At the r2SCAN meta-GGA level, LaPd5Sb2 (space group Immm) shows a magnitude of e²qQ/h at the Sb site of 158 MHz and a highest nuclear quadrupole resonance frequency of antimony of 42.7 MHz.
According to r2SCAN meta-GGA, FeNi3Rh (space group #63) has an occupation n_3d per Fe atom of 6.5, a mean energy of the filled iron 3d states measured from the Fermi level of -3.39 eV, an occupation n_3d per Ni atom of 8.8, a mean energy of the filled nickel 3d states measured from the Fermi level of -2.28 eV, an occupation n_4d per Rh atom of 8.4 and a mean energy of the filled rhodium 4d states measured from the Fermi level of -3.07 eV.
At the r2SCAN meta-GGA level, Fe2Pt (space group #194) shows a Pt atomic magnetic moment μ(Pt) of 0.38 μ_B.
At the r²SCAN+rVV10 level, Ca2GeTe4 (space group #62) shows an occupation n_4s per Ge atom of 1.4, an occupied Ge 4s band center relative to the valence band maximum of -9.04 eV, an occupation n_4p per Ge atom of 2.4, an occupation n_5s per Te atom of 1.8, an occupied Te 5s band center relative to the valence band maximum of -10.24 eV and an occupation n_5p per Te atom of 4.8.
According to r²SCAN+rVV10, La2ZnP (space group #63) has a Zn atomic magnetic moment μ(Zn) of 0.05 μ_B.
At the r²SCAN+rVV10 level, Sn3Se4 (space group #12) shows an electronic density of states at the Fermi level N(E_F) of 0.37 per eV per atom.
According to r2SCAN meta-GGA, SrCa2Ag2 (space group #127) has a first-neighbor distance r(Ag–Ag) of 2.89 Å, a NN Ca–Ag separation of 3.25 Å and a NN Sr–Ag separation of 3.31 Å.
At the r2SCAN meta-GGA level, YMgPt6 (space group #123) shows an occupation n_4d per Y atom of 2.3, a mean energy of the filled yttrium 4d states measured from the Fermi level of -3.32 eV, an occupation n_5d per Pt atom of 9.0 and a mean energy of the filled platinum 5d states measured from the Fermi level of -3.16 eV.
At the r²SCAN+rVV10 level, TlMoO2F3 (space group Imma) shows a m_h* (∥ a) of 1.4 mₑ, a hole effective mass along the b axis of 3.2 mₑ and a c-axis hole effective mass of 3.6 mₑ.
At the r2SCAN meta-GGA level, Hf2ZrRh3 (space group #123) shows a zz component of the Hf electric-field-gradient tensor in its principal axis system of 1.24 ×10²¹ V/m², an electric field gradient asymmetry η at the hafnium nucleus of 0.00, a magnitude of e²qQ/h at the Hf site of 101 MHz, a highest nuclear quadrupole resonance frequency of hafnium of 21.7 MHz, a zz component of the Zr electric-field-gradient tensor in its principal axis system of -5.17 ×10²¹ V/m² and an electric field gradient asymmetry η at the zirconium nucleus of 0.00.
According to r2SCAN meta-GGA, Ba2Pt6InGe (space group #12) has a stiffness matrix element C11 of 134 GPa, a stiffness matrix element C12 of 76.5 GPa, a stiffness matrix element C13 of 75.2 GPa, a stiffness matrix element C22 of 153 GPa, a stiffness matrix element C23 of 70.5 GPa and a stiffness matrix element C33 of 136 GPa.
At the r2SCAN meta-GGA level, YSeF (space group P-6m2) shows a stiffness matrix element C11 of 187 GPa, a stiffness matrix element C12 of 100 GPa, a stiffness matrix element C13 of 41.6 GPa, a stiffness matrix element C33 of 169 GPa and a stiffness matrix element C44 of 45.4 GPa.
According to r2SCAN meta-GGA, ScGa (space group #221) has a real part of the dielectric constant at a wavelength of 633 nm of -1.3 and an imaginary permittivity ε″ at 633 nm of 27.
At the r2SCAN meta-GGA level, HfPdGa (space group #194) shows a net spin moment of 0.00 μB/atom.
At the r2SCAN meta-GGA level, La3MgPd8 (space group #160) shows an absorptive part of the interband relative permittivity at 3 eV of 15 and an absorptive part of the interband relative permittivity at 5 eV of 8.5.
According to r2SCAN meta-GGA, Sr2ScSbO6 (space group C2/m) has a zz component of the Sr electric-field-gradient tensor in its principal axis system of -3.11 ×10²¹ V/m², an electric field gradient asymmetry η at the strontium nucleus of 0.46, a magnitude of e²qQ/h at the Sr site of 23.0 MHz, a highest nuclear quadrupole resonance frequency of strontium of 3.76 MHz, a zz component of the Sc electric-field-gradient tensor in its principal axis system of 0.37 ×10²¹ V/m² and an electric field gradient asymmetry η at the scandium nucleus of 0.92.
At the GW (G0W0@r²SCAN) level, Sr3Sn2O7 (space group #139) shows a calculated bandgap of 4.56 eV.
According to HSE06 hybrid DFT, KNiBr4 (space group P-1) has a calculated direct gap E_g^dir of 0.33 eV.
According to r2SCAN meta-GGA, La3PdGa10 (space group Pmmm) has a CIELAB lightness L* of 79, an a* value of 0.00, a b* coordinate in CIELAB colour space of 1 and a chroma C* of 1.
According to r2SCAN meta-GGA, Rh3Pt3B2 (space group #63) has an absorptive part of the interband relative permittivity at 0.5 eV of 82, an absorptive part of the interband relative permittivity at 0.75 eV of 67, an absorptive part of the interband relative permittivity at 1 eV of 59, an absorptive part of the interband relative permittivity at 1.25 eV of 54, an absorptive part of the interband relative permittivity at 1.5 eV of 39 and an absorptive part of the interband relative permittivity at 2 eV of 22.
According to r²SCAN+rVV10, MgBeTe2 (space group #115) has a CBM effective mass of 0.54 mₑ.
At the r2SCAN meta-GGA level, Nb2Ru5SiB2 (space group #127) shows a formation energy from the elements of -0.65 eV per atom.
At the r²SCAN+rVV10 level, YSeI (space group #59) shows an electron effective mass parallel to the layers of 0.87 mₑ, a DOS effective mass m_d* of the conduction band of 1.7 mₑ, an effective density of states at the conduction band edge at room temperature of 5.4e+19 cm⁻³, an energy distance from the lowest conduction band to the next of 0.00 eV, a m_h* of 0.90 mₑ and an in-plane m_h* of 0.88 mₑ.
At the r²SCAN+U level, Y2Mn3Sb3O14 (space group #12) shows a hole effective density of states (Nv) at room temperature of 9.2e+19 cm⁻³, an energy separation to the next valence band of the same spin of 0.30 eV and a separation of the valence-band edges of the two spin channels of 0.46 eV.
According to r2SCAN meta-GGA, Y2IrSi2 (space group #12) has a formation energy from the elements of -1.05 eV per atom.
At the r²SCAN+SOC level, VMn5Si2 (space group R-3m) shows a V orbital magnetic moment (spin quantization axis along c) of -0.006 μ_B and an orbital moment μ_L of V for spins parallel to the a axis of -0.007 μ_B.
According to r2SCAN meta-GGA, Li2BeF4 (space group #148) has an average net Bader charge per Li atom of 0.91 e, an average net Bader charge per Be atom of 1.78 e and an average net Bader charge per F atom of -0.90 e.
At the HSE06 hybrid DFT level, C11H18O4 (space group #4) shows a calculated direct gap E_g^dir of 6.20 eV and a bandgap calculated with spin–orbit coupling (SOC) of 6.16 eV.
According to r²SCAN+rVV10, CsNaTe (space group #129) has a magnitude of e²qQ/h at the Na site of 0.737 MHz, a highest nuclear quadrupole resonance frequency of sodium of 0.369 MHz, a zz component of the Te electric-field-gradient tensor in its principal axis system of 1.47 ×10²¹ V/m² and an electric field gradient asymmetry η at the tellurium nucleus of 0.00.
At the r²SCAN+rVV10 level, K2PdSe2 (space group #71) shows an avg. Bader vol. (K) of 21.1 Å3, an avg. Bader vol. (Pd) of 22.9 Å3 and an avg. Bader vol. (Se) of 33.5 Å3.
According to r2SCAN meta-GGA, Bi2TiO5 (space group #63) has an average net Bader charge per Bi atom of 1.94 e, an average net Bader charge per Ti atom of 2.31 e and an average net Bader charge per O atom of -1.24 e.
According to r2SCAN meta-GGA, Tl2B12H12 (space group #202) has a rigidity modulus of 4.7 GPa, an elastic modulus (E) of 12.7 GPa, a Poisson's ratio (μ) of 0.36, a ρ of 2.98 g/cc, a bulk modulus B of 15.2 GPa and a universal anisotropy index A^U of 0.17.